First-principles data

When Zr3Ru3V2Si (P-6) is calculated with vdW-DF-C09 (remark: doubtful: it includes the strain energy of another functional's geometry), the ΔH_mix relative to ZrRuSi (P-62m) and ZrRuV (P-62m) is 26.75 meV atom⁻¹.

We ran PET-MAD-S 1.6 (machine-learned potential) on Zr3Ru3VSi2 (No. 189) (remark: doubtful: the cell and its end members may not have kept one structure) and found that its ΔH_mix relative to ZrRuSi (P-62m) and ZrRuV (P-62m) is -41.67 meV atom⁻¹.